Calculated properties

## amorphous Ga-Zn oxide (Ga:Zn = 5:1), O atom (bonded to 3 Ga; 3.57 Å from the defect) at an O vacancy (charge 0; the missing O was bonded to 1 Ga and 2 Zn; nearest metals Ga at 1.5 Å, Zn at 1.6 Å, Zn at 2.5 Å, Ga at 3.2 Å and Ga at 3.5 Å)
r2SCAN results
remark: not checked against measurements; a learned potential made the glass; with the core hole its sign may differ
initial-state O 1s binding-energy shift (relative to its element's mean in the defect-free film): 0.21 eV
initial-state O 1s binding-energy shift (relative to the same atom without the defect): 0.03 eV

## amorphous In-Ga-Zn oxide (In:Ga:Zn = 2:3:1), O atom (bonded to 2 In and 1 Ga; 2.83 Å from the defect) at an O vacancy with one H 3.9 Å away (charge -1; as H on metal; the missing O was bonded to 1 In, 2 Ga and 1 Zn; the metals nearest to the vacant site are Zn at 1.5 Å, Ga at 1.8 Å, Ga at 2.1 Å, Zn at 2.6 Å and In at 3.6 Å)
r2SCAN results
remark: not checked against measurements; a learned potential made the glass; metals trap two of the electrons, and in HSE06 such forms are almost never as stable as charge +1; without the cell's charged background, about 0.2 eV higher per unit of positive charge; with the core hole its sign may differ
initial-state O 1s binding-energy shift (relative to its element's mean in the defect-free film): -0.25 eV
initial-state O 1s binding-energy shift (relative to the same atom without the defect): 0.02 eV

## amorphous gallium-zinc oxide (2:1 Ga:Zn), O atom (bonded to 2 Ga and 1 Zn; 2.75 Å from the defect) at an O vacancy holding two H (charge 0; as two H on metals; the missing O was bonded to 2 Ga and 1 Zn; nearest metals Ga at 2.0 Å, Zn at 2.0 Å, Ga at 2.3 Å, Ga at 3.2 Å and Ga at 3.2 Å)
r2SCAN results
remark: not checked against measurements; a learned potential made the glass; with the core hole its sign may differ
initial-state O 1s binding-energy shift (relative to its element's mean in the defect-free film): 0.38 eV
initial-state O 1s binding-energy shift (relative to the same atom without the defect): 0.20 eV

## InGaZnO4 (amorphous, quench rate = 3 K/ps), O atom (bonded to 1 In, 1 Ga and 2 Zn; 2.96 Å from the defect) at an O vacancy holding one H (charge -1; as H on metal; the missing O was bonded to 2 Ga and 2 Zn; nearest metals Ga at 1.6 Å, Zn at 1.7 Å, Zn at 2.0 Å, Ga at 2.5 Å and Zn at 3.4 Å)
r2SCAN results
remark: not checked against measurements; a learned potential made the glass; it may ionize in a larger cell; metals trap two of the electrons, and in HSE06 such forms are almost never as stable as charge +1; without the cell's charged background, about 0.2 eV higher per unit of positive charge; with the core hole its sign may differ
initial-state O 1s binding-energy shift (relative to its element's mean in the defect-free film): 0.09 eV
initial-state O 1s binding-energy shift (relative to the same atom without the defect): -0.01 eV

## amorphous In-Ga oxide (In:Ga = 1:2), O atom (bonded to 1 In and 2 Ga; 2.69 Å from the defect) at interstitial H (charge -1; as H on metal; nearest metals Ga at 1.5 Å, Ga at 1.9 Å, Ga at 2.8 Å, In at 3.0 Å and Ga at 3.1 Å)
r2SCAN results
remark: not checked against measurements; a learned potential made the glass; usually not the lowest form at this charge; without the cell's charged background, about 0.2 eV higher per unit of positive charge; with the core hole its sign may differ
initial-state O 1s binding-energy shift (relative to its element's mean in the defect-free film): -0.26 eV
initial-state O 1s binding-energy shift (relative to the same atom without the defect): -0.06 eV